Simulation summary

1. KAsH2 (space group C2): r²SCAN+rVV10 density 2.36 g/cm³, energy above competing phases -2 meV/atom, cohesive energy 2.46 eV/atom
2. LiPdCuBe (space group P4/nmm): GGA-PBEsol density 6.60 g/cm³, states at Fermi level 0.27 per eV per atom
3. BaPdSb3 (space group Pm-3m): GGA-PBEsol density 6.82 g/cm³, states at Fermi level 0.83 per eV per atom
4. ScTa2O2N3 (space group Cmcm): r²SCAN density 7.71 g/cm³, energy above competing phases 15 meV/atom, cohesive energy 7.23 eV/atom
5. Sc4SnN3 (space group P3m1): GGA-PBE density 4.96 g/cm³, energy above competing phases -4 meV/atom, cohesive energy 6.02 eV/atom, states at Fermi level 0.22 per eV per atom
6. NaTbTl4Pb2 (space group I4/mmm): GGA-PBEsol density 10.94 g/cm³, states at Fermi level 0.44 per eV per atom
7. Y2BiTh2O6 (space group I4/mmm): r²SCAN density 8.27 g/cm³, cohesive energy 7.20 eV/atom, states at Fermi level 0.056 per eV per atom
8. LiBa2CuAs2 (space group P-6m2): GGA-PBE density 5.21 g/cm³, energy above competing phases 22 meV/atom, cohesive energy 3.34 eV/atom
9. FeB-type LaSi: r²SCAN+rVV10 density 5.41 g/cm³, cohesive energy 5.34 eV/atom; vs experiment: density 5.43 g/cm³ (X-ray)
10. Ti4O5 (space group I4/m): r²SCAN density 5.00 g/cm³, energy above competing phases 56 meV/atom, cohesive energy 6.61 eV/atom, states at Fermi level 0.39 per eV per atom
11. CaAl2O(BO3)2 (space group R32): GGA-PBEsol density 2.40 g/cm³
12. Ba2Tl3Sn (space group P3m1): r²SCAN density 7.67 g/cm³, energy above competing phases 31 meV/atom, cohesive energy 2.80 eV/atom, states at Fermi level 0.60 per eV per atom